Sn3HfS8 (space group R-3m), -1.5% uniaxial strain along [1-100] / mBJ / hole conductivity effective mass (directional harmonic mean) 1.173 m₀
SnGeSi2O8 (space group Cmmm), +0.8% biaxial strain in the (001) plane / optB88-vdW / hole conductivity effective mass (directional harmonic mean) 1.440 m₀
ZrO2 (space group Pbcn), on the lattice of TiO2 / GGA-PBEsol (remark: doubtful) / hole conductivity effective mass (directional harmonic mean) 1.003 m₀
InScN2 (space group Pmn2_1), +0.8% uniaxial strain along [001] / r²SCAN / hole conductivity effective mass (directional harmonic mean) 1.060 m₀ / energy difference ΔE with respect to the unstrained lattice 0.232 meV atom⁻¹ / applied uniaxial stress (σ > 0 for tension) 0.631 GPa
Sc2Zn2CdO6 (space group R3m) / GGA-PBE / hole conductivity effective mass (directional harmonic mean) 0.888 m₀
Al3SbAs2 (space group P3m1) / GGA-PBE / hole conductivity effective mass (directional harmonic mean) 0.219 m₀
AlB2N3 (space group C2/m) / rev-vdW-DF2 (remark: doubtful) / hole conductivity effective mass (directional harmonic mean) 1.132 m₀
BaLi2I4 (space group P-42m) / GGA-PBEsol / hole conductivity effective mass (directional harmonic mean) 2.297 m₀
Ti2PbBaO6 (space group Amm2), on the lattice of BaPbZr2O6 / GGA-PBEsol / hole conductivity effective mass (directional harmonic mean) 1.604 m₀
ZrI4 (space group P2/c), at 6 GPa / GLLB-SC / hole conductivity effective mass (directional harmonic mean) 0.422 m₀
2H beta-GaSe / r2SCAN+D3(BJ) / hole conductivity effective mass (directional harmonic mean) 0.278 m₀; vs measured: hole mass 0.2 m_e (hexagonal, along c)
SnAl2PbO6 (space group Imm2) / GGA-PBE / hole conductivity effective mass (directional harmonic mean) 1.694 m₀